Simulation summary

1. α-cristobalite SiO2(101) with 4.9 single silanols per nm², band of the O-H stretch of weakly hydrogen-bonded OH bonded to Si (the higher in wavenumber of 2 such; 3 modes per cell) at the reacting site before the step O-H* + HfCl4 → O-HfCl3* + HCl, 1.6 nm² cell: PBEsol (remark: not checked against measurements; rough, from few k-points) infrared intensity (per cell, summed over both in-plane directions) 1200 km/mol